Relaxed structures from a DFT study of Ag on Zn's site next to Li on Zn's site in ZnO (P63mc)

They can include metastable forms and reference structures, such as a clean host or a free molecule. Learned potentials proposed many of the starting structures, and made any amorphous part.

A periodic cell (AgLiO150Zn148, net moment 2 μB), relaxed in HSE06:
300
Lattice="16.2469 0 0 -8.1234 14.0702 0 0 0 15.663" pbc="T T T"
Zn -0.013 1.883 0.003
Zn 3.248 1.867 0.002
Zn 6.51 1.883 0.003
Zn -1.633 4.699 0
Zn 8.129 4.699 0
Li -4.875 10.237 0.027
Zn -1.657 10.298 0.009
Zn 1.622 10.311 0.002
Zn 4.875 10.311 0.002
Zn 8.154 10.298 0.009
Zn -6.55 13.138 0.015
Zn -3.2 13.138 0.015
Zn 0.018 13.133 0.011
Zn 3.248 13.134 0.005
Zn 6.479 13.133 0.011
O -0.001 1.875 1.987
O 3.248 1.872 1.985
O 6.497 1.875 1.987
O 9.748 1.877 1.983
O 12.996 1.877 1.983
O -1.625 4.689 1.985
O 1.625 4.685 1.982
O 4.872 4.685 1.982
O 8.121 4.689 1.985
O 11.372 4.689 1.984
O -3.248 7.502 1.988
O 0.002 7.5 1.982
O 3.249 7.499 1.983
O 6.495 7.5 1.982
O 9.745 7.502 1.988
O -4.875 10.325 1.985
O -1.618 10.318 1.996
O 1.627 10.316 1.987
O 4.87 10.316 1.987
O 8.115 10.318 1.996
O -6.503 13.136 1.983
O -3.247 13.136 1.983
O 0.002 13.134 1.993
O 3.248 13.134 1.989
O 6.495 13.134 1.993
Zn 1.624 0.938 2.615
Zn 4.873 0.938 2.615
Zn 8.125 0.941 2.611
Zn 11.372 0.94 2.608
Zn 14.619 0.941 2.611
Zn 3.248 3.75 2.608
Zn -0.002 3.754 2.608
Zn 6.499 3.754 2.609
Zn 9.748 3.755 2.607
Zn 12.996 3.755 2.607
Zn -1.629 6.57 2.603
Zn 1.623 6.563 2.606
Zn 4.874 6.563 2.606
Zn 8.126 6.57 2.603
Zn 11.372 6.572 2.601
Zn -3.281 9.398 2.579
Zn -0.002 9.375 2.605
Zn 3.249 9.375 2.608
Zn 6.499 9.375 2.605
Zn 9.778 9.398 2.579
Zn -4.875 12.159 2.59
Zn -1.623 12.188 2.612
Zn 1.626 12.19 2.611
Zn 4.871 12.19 2.611
Zn 8.12 12.188 2.611
O 1.622 0.939 4.6
O 4.874 0.939 4.6
O 8.124 0.94 4.596
O 11.372 0.939 4.594
O 14.62 0.94 4.596
O 3.248 3.75 4.594
O 0 3.752 4.595
O 6.497 3.752 4.595
O 9.747 3.752 4.593
O 12.997 3.752 4.593
O -1.623 6.564 4.592
O 1.625 6.562 4.593
O 4.872 6.562 4.593
O 8.12 6.564 4.592
O 11.372 6.564 4.591
O -3.25 9.381 4.591
O 0.004 9.377 4.593
O 3.248 9.376 4.594
O 6.493 9.377 4.593
O 9.746 9.381 4.591
O -4.875 12.204 4.596
O -1.625 12.198 4.599
O 1.626 12.192 4.596
O 4.871 12.192 4.596
O 8.122 12.198 4.599
Zn -0.004 1.878 5.218
Zn 3.248 1.876 5.219
Zn 6.501 1.877 5.218
Zn 9.749 1.878 5.218
Zn 12.995 1.878 5.218
Zn -1.627 4.691 5.214
Zn 1.624 4.689 5.218
Zn 4.873 4.689 5.218
Zn 8.124 4.691 5.214
Zn 11.372 4.692 5.213
Zn -3.25 7.508 5.201
Zn 0 7.502 5.214
Zn 3.248 7.501 5.217
Zn 6.497 7.502 5.214
Zn 9.747 7.508 5.201
Zn -4.875 10.321 5.201
Zn -1.626 10.313 5.201
Zn 1.625 10.315 5.216
Zn 4.872 10.315 5.216
Zn 8.123 10.313 5.201
Zn -6.497 13.131 5.219
Zn -3.253 13.131 5.219
Zn 0.002 13.133 5.213
Zn 3.248 13.133 5.216
Zn 6.495 13.133 5.213
O -0.004 1.878 7.205
O 3.248 1.876 7.207
O 6.501 1.878 7.206
O 9.749 1.879 7.204
O 12.995 1.879 7.204
O -1.627 4.691 7.202
O 1.625 4.687 7.205
O 4.872 4.687 7.206
O 8.123 4.691 7.202
O 11.372 4.691 7.201
O -3.25 7.504 7.195
O 0.001 7.501 7.202
O 3.248 7.5 7.204
O 6.496 7.501 7.202
O 9.747 7.504 7.195
O -4.875 10.329 7.208
O -1.619 10.316 7.193
O 1.626 10.316 7.202
O 4.871 10.316 7.202
O 8.116 10.316 7.193
O -6.501 13.134 7.215
O -3.249 13.134 7.215
O 0.006 13.135 7.2
O 3.248 13.135 7.202
O 6.491 13.135 7.2
Zn 1.62 0.945 7.822
Zn 4.877 0.945 7.823
Zn 8.127 0.939 7.826
Zn 11.372 0.939 7.826
Zn 14.617 0.939 7.826
Zn -0.004 3.755 7.826
Zn 3.248 3.753 7.831
Zn 6.501 3.755 7.826
Zn 9.749 3.755 7.825
Zn 12.995 3.755 7.825
Zn -1.627 6.568 7.82
Zn 1.624 6.564 7.827
Zn 4.873 6.564 7.827
Zn 8.123 6.568 7.82
Zn 11.372 6.569 7.817
Zn -3.244 9.379 7.801
Zn 0.003 9.377 7.822
Zn 3.248 9.376 7.827
Zn 6.494 9.377 7.822
Zn 9.741 9.379 7.801
Zn -4.875 12.202 7.829
Zn -1.614 12.189 7.81
Zn 1.627 12.191 7.823
Zn 4.87 12.191 7.823
Zn 8.111 12.189 7.81
O 1.618 0.947 9.814
O 4.879 0.946 9.814
O 8.127 0.938 9.813
O 11.372 0.939 9.812
O 14.617 0.938 9.813
O 3.248 3.746 9.82
O -0.005 3.757 9.813
O 6.501 3.757 9.813
O 9.749 3.756 9.812
O 12.995 3.756 9.812
O -1.627 6.571 9.808
O 1.624 6.561 9.814
O 4.873 6.561 9.814
O 8.124 6.571 9.808
O 11.372 6.574 9.805
O -3.245 9.386 9.797
O 0.003 9.374 9.809
O 3.248 9.373 9.813
O 6.494 9.374 9.809
O 9.742 9.386 9.797
O -4.875 12.216 9.849
O -1.605 12.185 9.797
O 1.63 12.187 9.808
O 4.866 12.187 9.808
O 8.101 12.185 9.797
Zn -0.013 1.884 10.436
Zn 3.248 1.872 10.44
Zn 6.51 1.884 10.436
Zn 9.751 1.881 10.437
Zn 12.993 1.881 10.437
Zn -1.63 4.697 10.435
Zn 1.623 4.687 10.439
Zn 4.874 4.687 10.439
Zn 8.127 4.697 10.435
Zn 11.372 4.698 10.435
Zn -3.25 7.508 10.43
Zn 0 7.5 10.437
Zn 3.248 7.499 10.438
Zn 6.497 7.5 10.437
Zn 9.747 7.508 10.43
Zn -4.875 10.312 10.358
Zn -1.617 10.313 10.434
Zn 1.626 10.314 10.437
Zn 4.871 10.314 10.437
Zn 8.114 10.313 10.434
Zn -6.545 13.143 10.405
Zn -3.206 13.142 10.404
Zn 0.015 13.131 10.434
Zn 3.248 13.133 10.434
Zn 6.482 13.131 10.434
O 3.248 1.844 12.433
O -0.024 1.894 12.422
O 6.52 1.894 12.422
O 9.753 1.887 12.423
O 12.99 1.887 12.422
O -1.633 4.701 12.421
O 1.626 4.678 12.426
O 4.871 4.678 12.426
O 8.13 4.701 12.421
O 11.372 4.703 12.42
O -3.254 7.515 12.412
O 0 7.495 12.423
O 3.249 7.493 12.424
O 6.497 7.496 12.423
O 9.751 7.515 12.412
O -4.874 10.24 12.374
O -1.613 10.309 12.417
O 1.628 10.31 12.424
O 4.869 10.31 12.424
O 8.11 10.309 12.417
O 0.053 13.139 12.418
O 3.248 13.139 12.419
O 6.444 13.139 12.418
O -6.697 13.177 12.396
O -3.054 13.176 12.396
Zn 8.139 0.939 13.05
Zn 11.372 0.942 13.049
Zn 14.605 0.939 13.05
Zn 3.248 3.74 13.05
Ag -4.876 12.259 12.993
Zn 1.587 0.971 13.06
Zn 4.91 0.971 13.061
Zn -0.014 3.769 13.053
Zn 6.511 3.768 13.053
Zn 9.753 3.761 13.05
Zn 12.991 3.761 13.05
Zn -1.633 6.573 13.056
Zn 1.624 6.557 13.051
Zn 4.873 6.557 13.051
Zn 8.13 6.573 13.056
Zn 11.372 6.575 13.056
Zn -3.206 9.361 13.113
Zn 0.01 9.366 13.058
Zn 3.249 9.367 13.053
Zn 6.487 9.366 13.058
Zn 9.703 9.361 13.113
Zn -1.519 12.161 13.075
Zn 1.651 12.183 13.056
Zn 4.846 12.183 13.056
Zn 8.016 12.162 13.074
O 1.615 0.939 15.037
O 4.882 0.939 15.036
O 8.126 0.936 15.036
O 11.372 0.937 15.035
O 14.617 0.936 15.036
O 3.248 3.741 15.034
O -0.005 3.754 15.037
O 6.502 3.754 15.037
O 9.749 3.753 15.035
O 12.995 3.753 15.035
O -1.631 6.567 15.036
O 1.623 6.561 15.035
O 4.874 6.561 15.035
O 8.128 6.567 15.036
O 11.372 6.565 15.034
O -3.242 9.381 15.037
O 0.002 9.381 15.038
O 3.249 9.375 15.037
O 6.495 9.381 15.038
O 9.739 9.381 15.037
O -1.601 12.19 15.047
O 1.632 12.189 15.04
O 4.865 12.189 15.04
O 8.098 12.19 15.047
O -4.875 12.236 15.098
Zn 9.75 1.881 15.661
Zn 12.993 1.881 15.66
Zn 1.624 4.687 15.66
Zn 4.873 4.687 15.66
Zn 11.372 4.7 15.661
Zn -3.262 7.541 15.661
Zn -0.007 7.504 15.658
Zn 3.249 7.499 15.66
Zn 6.504 7.504 15.658
Zn 9.759 7.541 15.661

A periodic cell (AgLiO150Zn148, charge -1, net moment 1 μB), relaxed in HSE06:
300
Lattice="16.2469 0 0 -8.1234 14.0702 0 0 0 15.663" pbc="T T T"
Zn -0.018 1.901 0.003
Zn 3.249 1.881 0.002
Zn 6.515 1.901 0.004
Zn 9.751 1.884 -0.001
Zn 12.993 1.884 -0.001
Zn 1.622 4.699 0
Zn 4.876 4.699 0
Zn 3.249 7.509 -0.001
Zn 0.011 13.137 0.002
Zn 3.249 13.136 0.003
Zn 6.487 13.137 0.002
Zn -6.558 13.188 0.049
Zn -3.192 13.188 0.05
Li -4.874 10.288 0.072
O -0.01 1.892 1.992
O 3.249 1.89 1.993
O 6.507 1.892 1.992
O 9.75 1.882 1.987
O 12.994 1.882 1.987
O -1.628 4.697 1.985
O 1.623 4.697 1.988
O 4.874 4.697 1.988
O 8.126 4.697 1.985
O 11.372 4.694 1.979
O -3.247 7.512 1.97
O 0.003 7.507 1.98
O 3.249 7.507 1.986
O 6.495 7.507 1.98
O 9.745 7.512 1.97
O -4.875 10.329 2.011
O -1.618 10.325 1.98
O 1.628 10.323 1.986
O 4.87 10.323 1.986
O 8.115 10.325 1.979
O 0.011 13.142 1.99
O 3.249 13.138 1.99
O 6.486 13.142 1.99
O -6.527 13.164 2.033
O -3.222 13.164 2.034
Zn 8.124 0.944 2.612
Zn 11.372 0.943 2.612
Zn 14.62 0.944 2.612
Zn 1.621 0.964 2.626
Zn 4.877 0.964 2.626
Zn -0.005 3.765 2.612
Zn 3.249 3.763 2.613
Zn 6.503 3.765 2.612
Zn 9.75 3.76 2.606
Zn 12.994 3.76 2.606
Zn -1.632 6.58 2.593
Zn 1.622 6.573 2.608
Zn 4.875 6.573 2.608
Zn 8.13 6.58 2.593
Zn 11.372 6.582 2.581
Zn -3.274 9.405 2.573
Zn -0.005 9.385 2.596
Zn 3.249 9.383 2.608
Zn 6.503 9.385 2.596
Zn 9.771 9.405 2.573
Zn -4.875 12.187 2.554
Zn -1.614 12.192 2.611
Zn 1.627 12.196 2.612
Zn 4.871 12.196 2.612
Zn 8.111 12.193 2.611
O 8.125 0.942 4.6
O 11.372 0.94 4.599
O 14.62 0.942 4.6
O 1.622 0.955 4.61
O 4.875 0.955 4.61
O 0 3.756 4.6
O 3.249 3.758 4.6
O 6.498 3.756 4.6
O 9.747 3.752 4.594
O 12.997 3.752 4.594
O -1.62 6.564 4.583
O 1.626 6.567 4.596
O 4.872 6.567 4.596
O 8.117 6.564 4.583
O 11.372 6.562 4.573
O -3.241 9.378 4.583
O 0.008 9.379 4.586
O 3.249 9.38 4.596
O 6.49 9.379 4.586
O 9.738 9.378 4.583
O -4.875 12.209 4.578
O -1.615 12.199 4.598
O 1.627 12.196 4.599
O 4.871 12.196 4.599
O 8.113 12.199 4.598
Zn -0.005 1.881 5.229
Zn 3.249 1.882 5.233
Zn 6.502 1.881 5.229
Zn 9.748 1.879 5.223
Zn 12.996 1.879 5.223
Zn -1.627 4.694 5.216
Zn 1.624 4.692 5.224
Zn 4.874 4.692 5.224
Zn 8.124 4.694 5.216
Zn 11.372 4.695 5.211
Zn -3.251 7.505 5.188
Zn -0.002 7.506 5.212
Zn 3.249 7.505 5.22
Zn 6.499 7.506 5.212
Zn 9.748 7.505 5.188
Zn -4.875 10.327 5.168
Zn -1.622 10.318 5.197
Zn 1.624 10.318 5.218
Zn 4.874 10.318 5.218
Zn 8.12 10.318 5.197
Zn -6.497 13.134 5.196
Zn -3.252 13.134 5.197
Zn 0.002 13.136 5.223
Zn 3.249 13.134 5.224
Zn 6.496 13.136 5.223
O -0.001 1.873 7.213
O 3.249 1.874 7.217
O 6.498 1.873 7.214
O 9.747 1.873 7.209
O 12.997 1.873 7.208
O -1.623 4.683 7.202
O 1.625 4.687 7.21
O 4.872 4.687 7.21
O 8.12 4.683 7.202
O 11.372 4.682 7.198
O -3.248 7.486 7.175
O 0.002 7.501 7.199
O 3.249 7.502 7.207
O 6.496 7.501 7.199
O 9.745 7.486 7.175
O -4.875 10.314 7.17
O -1.611 10.32 7.182
O 1.627 10.317 7.204
O 4.87 10.317 7.204
O 8.109 10.32 7.182
O -6.503 13.132 7.187
O -3.246 13.132 7.187
O 0.003 13.133 7.208
O 3.249 13.131 7.21
O 6.495 13.133 7.208
Zn 1.624 0.926 7.837
Zn 4.873 0.926 7.837
Zn 8.122 0.935 7.838
Zn 11.372 0.936 7.834
Zn 14.622 0.935 7.837
Zn 0 3.748 7.836
Zn 3.249 3.747 7.84
Zn 6.497 3.748 7.836
Zn 9.747 3.751 7.829
Zn 12.997 3.751 7.829
Zn -1.625 6.563 7.821
Zn 1.623 6.564 7.832
Zn 4.875 6.564 7.832
Zn 8.123 6.563 7.821
Zn 11.372 6.564 7.812
Zn -3.241 9.371 7.767
Zn -0.001 9.378 7.826
Zn 3.249 9.378 7.832
Zn 6.498 9.378 7.826
Zn 9.738 9.371 7.767
Zn -4.875 12.194 7.797
Zn -1.63 12.191 7.822
Zn 1.623 12.191 7.833
Zn 4.875 12.191 7.833
Zn 8.127 12.191 7.822
O -3.218 9.352 9.742
O 9.715 9.352 9.742
O 1.627 0.921 9.819
O 4.87 0.921 9.819
O 8.121 0.932 9.822
O 11.372 0.935 9.819
O 14.623 0.932 9.821
O 0.003 3.741 9.82
O 3.249 3.741 9.825
O 6.494 3.741 9.82
O 9.747 3.746 9.814
O 12.998 3.746 9.814
O -1.618 6.553 9.804
O 1.626 6.558 9.817
O 4.872 6.558 9.817
O 8.115 6.553 9.804
O 11.372 6.559 9.796
O 0.005 9.372 9.809
O 3.249 9.375 9.817
O 6.492 9.372 9.809
O -4.875 12.182 9.781
O -1.627 12.185 9.804
O 1.624 12.189 9.817
O 4.874 12.189 9.817
O 8.125 12.185 9.803
Zn -4.875 10.278 10.299
Zn 0.009 1.861 10.45
Zn 6.489 1.861 10.45
Zn 9.745 1.871 10.445
Zn 13 1.871 10.445
Zn -1.623 4.683 10.44
Zn 1.625 4.682 10.446
Zn 4.873 4.682 10.446
Zn 8.12 4.683 10.44
Zn 11.372 4.689 10.436
Zn -3.248 7.5 10.423
Zn -0.003 7.499 10.439
Zn 3.249 7.499 10.442
Zn 6.5 7.499 10.439
Zn 9.745 7.5 10.423
Zn -1.633 10.309 10.427
Zn 1.622 10.313 10.443
Zn 4.876 10.313 10.443
Zn 8.13 10.309 10.427
Zn -0.011 13.121 10.444
Zn 3.249 13.128 10.442
Zn 6.508 13.121 10.444
Zn 3.249 1.858 10.452
Zn -6.485 13.106 10.469
Zn -3.265 13.106 10.47
O -4.875 10.067 12.219
O -0.002 1.878 12.432
O 3.249 1.869 12.437
O 6.499 1.877 12.432
O 9.747 1.871 12.429
O 12.997 1.871 12.429
O -1.621 4.678 12.424
O 1.627 4.687 12.431
O 4.87 4.687 12.431
O 8.118 4.678 12.424
O 11.372 4.677 12.42
O -3.235 7.457 12.4
O 0.004 7.498 12.424
O 3.249 7.5 12.427
O 6.494 7.498 12.424
O 9.732 7.457 12.4
O -1.622 10.305 12.408
O 1.626 10.311 12.428
O 4.872 10.311 12.428
O 8.119 10.305 12.408
O -6.582 13.148 12.422
O -3.168 13.148 12.423
O 0.021 13.127 12.427
O 3.249 13.13 12.426
O 6.476 13.127 12.427
Zn 9.746 3.749 13.049
Zn 12.998 3.749 13.049
Zn 11.372 6.562 13.039
Zn 1.627 0.912 13.062
Zn 4.871 0.912 13.062
Zn 8.118 0.93 13.051
Zn 11.372 0.935 13.052
Zn 14.627 0.93 13.051
Zn 0.003 3.746 13.055
Zn 3.249 3.74 13.057
Zn 6.495 3.746 13.055
Zn -1.619 6.553 13.054
Zn 1.625 6.563 13.054
Zn 4.873 6.563 13.054
Zn 8.116 6.552 13.054
Zn -3.241 9.335 13.053
Zn 9.739 9.335 13.053
Zn -0.007 9.376 13.053
Zn 3.249 9.375 13.055
Zn 6.504 9.376 13.053
Zn -1.607 12.178 13.059
Zn 1.631 12.187 13.053
Zn 4.866 12.187 13.053
Zn 8.104 12.179 13.058
Ag -4.874 11.874 13.302
O 8.13 0.945 15.041
O 11.372 0.941 15.039
O 14.615 0.945 15.041
O 1.606 0.981 15.049
O 4.892 0.981 15.049
O -0.009 3.773 15.041
O 3.249 3.765 15.044
O 6.506 3.773 15.041
O 9.75 3.756 15.036
O 12.994 3.756 15.036
O -1.632 6.577 15.037
O 1.622 6.575 15.04
O 4.875 6.575 15.04
O 8.13 6.577 15.037
O 11.372 6.571 15.024
O -3.258 9.401 15.002
O -0.005 9.392 15.037
O 3.249 9.384 15.04
O 6.502 9.392 15.037
O 9.756 9.402 15.002
O -1.61 12.21 15.048
O 1.632 12.196 15.04
O 4.866 12.196 15.04
O 8.108 12.21 15.048
O -4.875 12.348 15.275
Zn -3.267 7.565 15.636
Zn 9.765 7.565 15.635
Zn -1.675 10.317 15.645
Zn 8.173 10.317 15.645
Zn -1.637 4.71 15.661
Zn 8.134 4.71 15.661
Zn 11.372 4.709 15.654
Zn -0.011 7.517 15.654
Zn 6.509 7.517 15.654
Zn 1.617 10.319 15.661
Zn 4.88 10.319 15.661

A periodic cell (AgLiO150Zn148, charge -1, net moment 1 μB), relaxed in HSE06:
300
Lattice="16.2469 0 0 -8.1234 14.0702 0 0 0 15.663" pbc="T T T"
Zn -0.009 1.883 0.001
Zn 3.249 1.875 0
Zn 6.506 1.883 0.001
Zn -1.632 4.695 0.001
Zn 1.623 4.694 0
Zn 4.875 4.694 0
Zn 8.13 4.695 0.001
Zn 3.249 7.506 0
Li -4.875 10.255 0.015
Zn 1.62 10.316 0
Zn 4.878 10.316 0
Zn -6.531 13.143 0.006
Zn -3.218 13.143 0.006
Zn 0.007 13.131 0
Zn 3.249 13.133 0.003
Zn 6.49 13.131 0
O -0.003 1.88 1.988
O 3.249 1.881 1.988
O 6.501 1.88 1.988
O 9.749 1.876 1.984
O 12.996 1.876 1.984
O -1.625 4.687 1.988
O 1.625 4.691 1.987
O 4.873 4.691 1.987
O 8.123 4.687 1.988
O 11.372 4.684 1.981
O -3.247 7.496 1.982
O 0.004 7.502 1.983
O 3.249 7.504 1.987
O 6.494 7.502 1.983
O 9.744 7.496 1.982
O -4.875 10.319 1.988
O -1.617 10.32 1.985
O 1.628 10.318 1.987
O 4.87 10.318 1.987
O 8.114 10.32 1.985
O -6.509 13.144 1.989
O -3.241 13.144 1.989
O 0.005 13.135 1.987
O 3.249 13.134 1.99
O 6.493 13.135 1.987
Zn 1.624 0.94 2.61
Zn 4.873 0.94 2.61
Zn 8.124 0.939 2.608
Zn 11.372 0.939 2.609
Zn 14.621 0.939 2.608
Zn -0.001 3.755 2.609
Zn 3.249 3.755 2.609
Zn 6.498 3.755 2.609
Zn 9.749 3.753 2.606
Zn 12.995 3.753 2.606
Zn -1.628 6.57 2.599
Zn 1.623 6.568 2.608
Zn 4.874 6.568 2.608
Zn 8.126 6.57 2.599
Zn 11.372 6.57 2.591
Zn -3.278 9.395 2.563
Zn -0.005 9.38 2.599
Zn 3.249 9.38 2.609
Zn 6.502 9.38 2.599
Zn 9.775 9.395 2.563
Zn -4.875 12.163 2.564
Zn -1.625 12.189 2.601
Zn 1.624 12.192 2.609
Zn 4.873 12.192 2.609
Zn 8.123 12.189 2.601
O 1.623 0.942 4.597
O 4.875 0.942 4.597
O 8.125 0.94 4.595
O 11.372 0.938 4.596
O 14.62 0.94 4.595
O 9.747 3.749 4.594
O 12.997 3.749 4.594
O 0.001 3.752 4.596
O 3.249 3.754 4.596
O 6.497 3.752 4.596
O -1.62 6.562 4.588
O 1.626 6.565 4.596
O 4.871 6.565 4.596
O 8.118 6.562 4.588
O 11.372 6.559 4.582
O -3.245 9.377 4.578
O 0.006 9.378 4.589
O 3.249 9.379 4.596
O 6.492 9.378 4.589
O 9.743 9.377 4.578
O -4.875 12.203 4.577
O -1.623 12.198 4.591
O 1.626 12.194 4.596
O 4.872 12.194 4.596
O 8.12 12.198 4.591
Zn -0.002 1.876 5.218
Zn 3.249 1.877 5.216
Zn 6.5 1.876 5.218
Zn 9.748 1.876 5.22
Zn 12.997 1.876 5.22
Zn -1.626 4.691 5.215
Zn 1.624 4.69 5.22
Zn 4.873 4.69 5.22
Zn 8.124 4.691 5.215
Zn 11.372 4.692 5.214
Zn -3.251 7.506 5.192
Zn -0.002 7.504 5.214
Zn 3.249 7.504 5.22
Zn 6.499 7.504 5.214
Zn 9.748 7.506 5.192
Zn -4.875 10.321 5.178
Zn -1.628 10.315 5.194
Zn 1.623 10.317 5.217
Zn 4.874 10.317 5.217
Zn 8.125 10.315 5.194
Zn -6.493 13.128 5.207
Zn -3.256 13.128 5.207
Zn -0.001 13.132 5.215
Zn 3.249 13.132 5.219
Zn 6.499 13.132 5.215
O -0.003 1.876 7.203
O 3.249 1.879 7.2
O 6.5 1.876 7.203
O 9.748 1.875 7.206
O 12.997 1.875 7.206
O -1.625 4.687 7.201
O 1.625 4.69 7.206
O 4.873 4.69 7.206
O 8.123 4.687 7.201
O 11.372 4.686 7.2
O -3.25 7.496 7.181
O 0.001 7.503 7.2
O 3.249 7.503 7.207
O 6.497 7.503 7.2
O 9.747 7.496 7.181
O -4.875 10.322 7.178
O -1.618 10.318 7.182
O 1.625 10.317 7.203
O 4.872 10.317 7.203
O 8.115 10.318 7.182
O -6.497 13.131 7.198
O -3.252 13.131 7.198
O 0.002 13.134 7.2
O 3.249 13.132 7.204
O 6.495 13.134 7.2
Zn 1.625 0.936 7.822
Zn 4.873 0.936 7.822
Zn 8.122 0.936 7.831
Zn 11.372 0.937 7.831
Zn 14.622 0.936 7.831
Zn -0.002 3.752 7.829
Zn 3.249 3.751 7.833
Zn 6.499 3.752 7.829
Zn 9.748 3.753 7.828
Zn 12.996 3.753 7.828
Zn -1.629 6.567 7.821
Zn 1.622 6.566 7.831
Zn 4.875 6.566 7.831
Zn 8.126 6.567 7.821
Zn 11.372 6.569 7.817
Zn -3.247 9.377 7.79
Zn -0.004 9.38 7.825
Zn 3.249 9.38 7.831
Zn 6.501 9.38 7.825
Zn 9.745 9.377 7.79
Zn -4.875 12.189 7.831
Zn -1.625 12.189 7.815
Zn 1.623 12.193 7.828
Zn 4.874 12.193 7.828
Zn 8.123 12.189 7.815
O 1.625 0.947 9.802
O 4.873 0.947 9.802
O 8.122 0.936 9.815
O 11.372 0.937 9.816
O 14.622 0.936 9.815
O 0 3.753 9.813
O 3.249 3.753 9.818
O 6.498 3.753 9.813
O 9.748 3.751 9.813
O 12.997 3.751 9.813
O -1.622 6.563 9.803
O 1.624 6.566 9.816
O 4.873 6.566 9.816
O 8.119 6.563 9.803
O 11.372 6.566 9.8
O -3.232 9.367 9.766
O 0.002 9.377 9.809
O 3.249 9.379 9.815
O 6.495 9.377 9.809
O 9.729 9.367 9.766
O -4.875 12.19 9.826
O -1.616 12.186 9.795
O 1.626 12.191 9.811
O 4.871 12.191 9.811
O 8.114 12.186 9.794
Zn 0.001 1.875 10.443
Zn 3.249 1.872 10.442
Zn 6.496 1.875 10.443
Zn 9.746 1.876 10.442
Zn 12.998 1.876 10.442
Zn -1.626 4.693 10.439
Zn 1.622 4.69 10.442
Zn 4.875 4.69 10.442
Zn 8.124 4.693 10.439
Zn 11.372 4.696 10.438
Zn -3.25 7.508 10.437
Zn -0.005 7.504 10.44
Zn 3.249 7.504 10.44
Zn 6.503 7.504 10.44
Zn 9.747 7.508 10.437
Zn -4.875 10.279 10.395
Zn -1.634 10.312 10.435
Zn 1.621 10.316 10.441
Zn 4.876 10.316 10.441
Zn 8.131 10.312 10.435
Zn -6.514 13.135 10.436
Zn -3.236 13.135 10.436
Zn -0.003 13.127 10.441
Zn 3.249 13.13 10.439
Zn 6.501 13.127 10.441
O -4.875 10.061 12.322
O -0.023 1.908 12.424
O 3.249 1.885 12.429
O 6.521 1.908 12.424
O 9.751 1.877 12.426
O 12.993 1.877 12.426
O -1.626 4.687 12.422
O 1.625 4.695 12.428
O 4.872 4.695 12.428
O 8.124 4.687 12.422
O 11.372 4.683 12.421
O -3.231 7.458 12.409
O 0.004 7.501 12.425
O 3.249 7.503 12.426
O 6.494 7.501 12.425
O 9.728 7.458 12.409
O -1.621 10.311 12.415
O 1.626 10.312 12.426
O 4.871 10.312 12.426
O 8.118 10.311 12.415
O 0.041 13.134 12.422
O 3.249 13.133 12.423
O 6.456 13.134 12.422
O -6.677 13.23 12.385
O -3.072 13.23 12.385
Zn 8.122 0.936 13.046
Zn 11.372 0.937 13.049
Zn 14.622 0.936 13.046
Zn 9.748 3.754 13.048
Zn 12.996 3.754 13.048
Zn 11.372 6.571 13.043
Zn 1.606 0.97 13.057
Zn 4.891 0.97 13.057
Zn -0.005 3.768 13.057
Zn 3.249 3.758 13.054
Zn 6.503 3.768 13.057
Zn -1.62 6.559 13.059
Zn 1.624 6.57 13.054
Zn 4.873 6.57 13.054
Zn 8.117 6.559 13.059
Zn -3.242 9.341 13.088
Zn 9.739 9.341 13.088
Zn -0.007 9.378 13.055
Zn 3.249 9.377 13.054
Zn 6.504 9.378 13.055
Ag -4.875 12.128 13.096
Zn -1.582 12.181 13.054
Zn 1.638 12.186 13.055
Zn 4.859 12.186 13.055
Zn 8.079 12.181 13.054
O 8.125 0.938 15.037
O 11.372 0.936 15.037
O 14.619 0.938 15.037
O 1.617 0.954 15.044
O 4.881 0.954 15.044
O 9.747 3.749 15.036
O 12.997 3.749 15.036
O -0.002 3.759 15.043
O 3.249 3.756 15.041
O 6.5 3.759 15.043
O -1.623 6.56 15.042
O 1.624 6.569 15.04
O 4.873 6.569 15.04
O 8.121 6.56 15.042
O 11.372 6.557 15.03
O -3.237 9.37 15.031
O 0.003 9.384 15.038
O 3.249 9.38 15.039
O 6.494 9.384 15.038
O 9.734 9.37 15.031
O -1.608 12.196 15.041
O 1.631 12.193 15.041
O 4.866 12.193 15.041
O 8.106 12.196 15.041
O -4.875 12.227 15.16
Zn -3.262 7.538 15.648
Zn 9.76 7.538 15.648
Zn 9.748 1.877 15.659
Zn 12.996 1.877 15.659
Zn 11.372 4.696 15.655
Zn -0.009 7.511 15.657
Zn 6.507 7.511 15.657
Zn -1.666 10.305 15.652
Zn 8.164 10.305 15.652
